Simulation summary

## Y4GeSiC [Cmcm]
r²SCAN results
principal EFG component Vzz at the Ge site: -6.77 ×10²¹ V/m²
asymmetry parameter η of the Ge EFG tensor: 0.00
modulus of the germanium nuclear quadrupole coupling e²Qq/h: 32.1 MHz
highest Ge NQR frequency: 5.35 MHz
principal EFG component Vzz at the Si site: -2.65 ×10²¹ V/m²
asymmetry parameter η of the Si EFG tensor: 0.00

## NbVSe4 [P2/m]
r²SCAN+rVV10 results
principal EFG component Vzz at the Nb site: -7.28 ×10²¹ V/m²
asymmetry parameter η of the Nb EFG tensor: 0.04
modulus of the niobium nuclear quadrupole coupling e²Qq/h: 56.3 MHz
highest Nb NQR frequency: 9.39 MHz
principal EFG component Vzz at the V site: -4.98 ×10²¹ V/m²
asymmetry parameter η of the V EFG tensor: 0.03

## LiAg3Np2S6 [C2/m]
r²SCAN results
principal EFG component Vzz at the Li site: 0.022 ×10²¹ V/m²
asymmetry parameter η of the Li EFG tensor: 0.66
modulus of the lithium nuclear quadrupole coupling e²Qq/h: 0.021 MHz
highest Li NQR frequency: 0.011 MHz

## SrFe3Cl12 [R3c]
r²SCAN+U+rVV10 results
principal EFG component Vzz at the Sr site: -2.01 ×10²¹ V/m²
asymmetry parameter η of the Sr EFG tensor: 0.00
modulus of the strontium nuclear quadrupole coupling e²Qq/h: 14.8 MHz
highest Sr NQR frequency: 2.47 MHz
principal EFG component Vzz at the Fe site: -3.14 ×10²¹ V/m²
asymmetry parameter η of the Fe EFG tensor: 0.44